First-principles data

diamond cubic Si in Fd-3m, B on Si's site next to Ga on Si's site, charge -1, spin 1/2, about C3v symmetry, nucleus: Si with 1 B at 2.05 Å and 3 Si at 2.39 to 2.40 Å, 2.05 Å from the atom with the most spin, mean of 3 alike | HSE (remark: probably depends on the cell's size) | ∫(ρ↑ − ρ↓) dV over the atom's Voronoi cell: 0.014 electrons | s-orbital spin population in the atom's PAW sphere: -0.001 electrons | p-orbital spin population in the atom's PAW sphere: 0.001 electrons | d-projected spin magnetization within the atom's PAW sphere: 0.005 electrons